formula & symmetry & case & method & result \\
\hline
MnRh$_4$Sn$_6$ & I$\bar{4}$2m & (20$\bar{1}$)-oriented surface & DFT (r2SCAN) & surface energy γ 1.1 J/m2 \\
MnCo3Ga4 & P4/mmm & - & DFT (r2SCAN) & net magnetic moment μ 0.3 Bohr magnetons per atom \\